Calculations on LuZr (space group Cm, monoclinic) (-2.4% uniaxial strain parallel to [010]) with PBEsol yield a lattice constant a of 11.99 Å, a lattice constant b of 3.215 Å, a lattice constant c of 11.53 Å, a density of 9.105 g/cm³, a mean distance to the nearest neighbour of 3.156 Å and a shortest distance from Zr to its first shell of neighbours of 3.132 Å.